Simulation summary

formula; space group; system; method; remark; result
alpha-Al2O3; R-3c; Hg on Al's site, net spin 2 μB at charge +1 and 1 μB at charge 0; HSE06; such energies were too low in their lab check; "vertical emission energy if radiative (electron capture at charge +1) 5.48 eV; vertical photoionization energy (electron release from charge 0) 7.49 eV; vertical emission energy if radiative (hole capture at charge 0) 0.63 eV; vertical photoionization energy (hole release from charge +1) 2.63 eV"
w-AlN; -; (Si_Al–Va_N) defect complex, total magnetization (μB): 1 for q = +3, 0 for q = +2, metastable minimum for q = +3; HSE06; "one charge is never the lowest (negative U); the pair isn't bound at some charges; such energies were too low in their lab check"; "vertical emission energy if radiative (electron capture at charge +3) 3.97 eV; vertical photoionization energy (hole release from charge +3) 1.63 eV"
alpha-quartz SiO2; P3221; Zr on Si's site next to a vacancy of Si, net spin 1 μB at charge -1 and 0 μB at charge -2; HISS; "the same atoms are lower as another defect; it has rearranged away from the named sites; such values missed their lab check"; "vertical emission energy if radiative (electron capture at charge -1) 2.15 eV; vertical photoionization energy (electron release from charge -2) 5.73 eV; vertical emission energy if radiative (hole capture at charge -2) 3.24 eV; vertical photoionization energy (hole release from charge -1) 6.83 eV"
monoclinic HfO2; P21/c; Ta on Hf's site next to interstitial H, net spin 0 μB at charge +2 and 1 μB at charge +1, in a metastable form at charge +1; DD-r2SCAN; "one charge is never the lowest (negative U); the pair isn't bound at some charges; the host also self-traps holes; such values missed their lab check"; "vertical emission energy if radiative (hole capture at charge +1) 3.81 eV; vertical photoionization energy (hole release from charge +2) 5.68 eV"